Q: What does MACE-MPA-0 (machine-learned potential) give for Pb2ZrTiO6 in R3m?
A: The cell volume per atom is 14.1 Å3/atom.